Computed values

compound & space group & functional & result \\
\hline
Li-Hg compound Li$_9$Hg & P4/mmm & r²SCAN & width of the hyperbolic energy window 0.00 eV; C* (CIE L*C*h) 0.00; L* colour parameter 97; CIELAB a* 0.00; color coordinate b* 0.00; smallest eigenvalue of the plasma frequency tensor 5.62 eV \\
Li-Pd-Cd compound LiPdCd$_2$ & Fm$\bar{3}$m & r²SCAN & width of the hyperbolic energy window 0.00 eV; C* (CIE L*C*h) 34; L* colour parameter 92; CIELAB a* -2; color coordinate b* 34; smallest eigenvalue of the plasma frequency tensor 8.04 eV \\
B1 F1 Ti1 & Cmcm & r2SCAN+rVV10 & width of the hyperbolic energy window 0.46 eV; C* (CIE L*C*h) 10; L* colour parameter 71; CIELAB a* 4; color coordinate b* 9; smallest eigenvalue of the plasma frequency tensor 0.23 eV \\
1T-TiSe$_2$ & - & r²SCAN & width of the hyperbolic energy window 0.08 eV; C* (CIE L*C*h) 17; L* colour parameter 66; CIELAB a* 15; color coordinate b* 8; smallest eigenvalue of the plasma frequency tensor 0.93 eV \\
Li$_2$ZnGe$_3$ (lithium zinc germanide) & Pna2$_1$ & r²SCAN & width of the hyperbolic energy window 0.00 eV; C* (CIE L*C*h) 2; L* colour parameter 79; CIELAB a* -1; color coordinate b* -2; solar absorptance α$_s$ (flat surface) 48 % \\
Zr$_2$S$_3$ (zirconium sulfide) & C2/m & r²SCAN & width of the hyperbolic energy window 0.12 eV; C* (CIE L*C*h) 22; L* colour parameter 60; CIELAB a* 16; color coordinate b* 16; smallest eigenvalue of the plasma frequency tensor 3.14 eV \\
Tl$_2$TiS$_2$ (thallium titanium sulfide) & P$\bar{3}$m1 & r2SCAN+rVV10 & width of the hyperbolic energy window 0.00 eV; C* (CIE L*C*h) 6; L* colour parameter 73; CIELAB a* 2; color coordinate b* 5; smallest eigenvalue of the plasma frequency tensor 3.15 eV \\
BiSb & Amm2 & r²SCAN & width of the hyperbolic energy window 0.12 eV; C* (CIE L*C*h) 5; L* colour parameter 88; CIELAB a* 0.00; color coordinate b* 5; smallest eigenvalue of the plasma frequency tensor 3.85 eV \\
Y2MgCu2 & P4/mbm & r²SCAN & width of the hyperbolic energy window 0.00 eV; L* colour parameter 78; smallest eigenvalue of the plasma frequency tensor 3.93 eV \\
ordered TaSe$_{0.5}$S$_{1.5}$ & P$\bar{3}$m1 & r²SCAN & width of the hyperbolic energy window 0.32 eV; C* (CIE L*C*h) 23; L* colour parameter 67; CIELAB a* 7; color coordinate b* 22; smallest eigenvalue of the plasma frequency tensor 1.14 eV \\
CrB-type CaSi & - & r²SCAN & width of the hyperbolic energy window 0.00 eV; C* (CIE L*C*h) 6; L* colour parameter 69; CIELAB a* -5; color coordinate b* -3; smallest eigenvalue of the plasma frequency tensor 1.91 eV \\
ScTiNCl2 & P3m1 & r2SCAN+rVV10 & width of the hyperbolic energy window 0.84 eV; C* (CIE L*C*h) 10; L* colour parameter 59; CIELAB a* 10; color coordinate b* 1; smallest eigenvalue of the plasma frequency tensor 0.07 eV \\
ZrSiSb & P4/nmm & r2SCAN+rVV10 & width of the hyperbolic energy window 0.00 eV; C* (CIE L*C*h) 4; L* colour parameter 75; CIELAB a* -3; color coordinate b* -3; smallest eigenvalue of the plasma frequency tensor 2.56 eV \\
BaNiSb$_3$ (barium nickel antimonide) & Pm$\bar{3}$m & r2SCAN+rVV10 & width of the hyperbolic energy window 0.00 eV; C* (CIE L*C*h) 10; L* colour parameter 81; CIELAB a* 3; color coordinate b* 9; smallest eigenvalue of the plasma frequency tensor 5.43 eV \\
BiNbSe$_2$ (bismuth niobium selenide) & P$\bar{6}$m2 & r2SCAN+rVV10 & width of the hyperbolic energy window 0.51 eV; C* (CIE L*C*h) 7; L* colour parameter 69; CIELAB a* 3; color coordinate b* -7; smallest eigenvalue of the plasma frequency tensor 1.49 eV \\
TiSnSb (titanium tin antimonide) & Fddd & r²SCAN & width of the hyperbolic energy window 0.00 eV; C* (CIE L*C*h) 2; L* colour parameter 78; CIELAB a* 0.00; color coordinate b* 2; smallest eigenvalue of the plasma frequency tensor 2.78 eV \\